compound  symmetry  case  functional  remark  formation energy [eV per atom]  experiment
SnZn3S4  P4/mmm  -  rev-vdW-DF2  -  -0.58  -
Pb2TiHfO6  P4/mmm, #123  -  DFT-PBE  doubtful: it includes the strain energy of another functional's geometry  -2.44  -
NaLiNb2O6  R3, #146  -  DFT (LDA)  -  -2.77  -
WSeTe  -  2D slab  LAK  -  -0.19  -
NaSbN2  R-3m  -  PET-OMat-S (machine-learned potential)  -  0.08  -
SnPbS2  P4/mmm, #123  -  DFT-PBEsol  -  -0.51  -
TiSn3S7Te  R3m, #160  -  DFT-r2SCAN  doubtful: it includes the strain energy of another functional's geometry  -0.64  -
Hf3Si3N8  R-3m, #166  -  DFT-PBE  -  -1.00  -
Sr2SnTiO6  P4/mmm  -  DFT-PBE  -  -2.67  -
W2MoSi6  Fmmm, #69  -  DFT-r2SCAN  doubtful: it includes the strain energy of another functional's geometry  -0.36  -
SbBN2  P-6m2, #187  -  SevenNet-l3i5 (machine-learned potential)  doubtful: it includes the strain energy of another functional's geometry  0.99  -
KAlTi2O6  P4/mmm  -  optB88-vdW  doubtful: it includes the strain energy of another functional's geometry  -2.60  -
V2SbAsS6  Cm, #8  -  MACE-MPA-0 (machine-learned potential)  doubtful: it includes the strain energy of another functional's geometry  -0.42  -
Fe2Au3Ni3  Pmmm, #47  -  DFT-PBE  doubtful: it includes the strain energy of another functional's geometry  0.16  -
SiPb  P6_3mc, #186  -  PET-OMAD-S (machine-learned potential)  -  0.46  -
AgGaTe2 (silver gallium telluride)  R-3m, #166  -  DFT-r2SCAN  doubtful: it includes the strain energy of another functional's geometry  -0.15  AgGaTe2 (I-42d): formation enthalpy -140.2 kJ/mol